{"compound": "NbTc2Zr (110)", "space_group": "Fm-3m", "method": "r2SCAN", "surface energy [J/m2]": 2.64}
{"compound": "CHfZr (011)", "space_group": "Imma", "method": "r2SCAN", "surface energy [J/m2]": 2.39}
{"compound": "CdGa4Sb4Se (152)", "space_group": "Imm2", "method": "r2SCAN", "surface energy [J/m2]": 0.50}
{"compound": "Mo2O11Se2Sr (100)", "space_group": "P-1", "method": "r²SCAN+rVV10", "surface energy [J/m2]": 0.18}
{"compound": "B8P8Si15Ta (100)", "space_group": "C2", "method": "r2SCAN", "surface energy [J/m2]": 1.51}
{"compound": "Ga8Nb7O32Sb (20-1)", "space_group": "Cm", "method": "r2SCAN", "surface energy [J/m2]": 0.76}
{"compound": "B12Pr (100)", "space_group": "Fm-3m", "method": "r2SCAN", "surface energy [J/m2]": 2.71}
{"compound": "Sb4Se3", "space_group": "R-3m", "system": "(0001) surface", "method": "r²SCAN+D4", "surface energy [J/m2]": 0.16}
{"compound": "η2-AlCu (31-3)", "method": "r2SCAN", "surface energy [J/m2]": 1.41}
{"compound": "Gd4Bi3", "space_group": "I-43d", "system": "(211) surface", "method": "r²SCAN+rVV10", "surface energy [J/m2]": 1.08}
{"compound": "CuIn3Nd2 (0001)", "space_group": "P3m1", "method": "r2SCAN", "surface energy [J/m2]": 1.12}
{"compound": "AsMg7O48Ta16 (100)", "space_group": "Fmmm", "method": "r2SCAN", "surface energy [J/m2]": 1.18}